DFT results

When tetragonal CdMgP₄Si₂ [I-4] (ε_biax = +1.2% in the (001) plane) is calculated with WC, the computed band gap is 1.27 eV.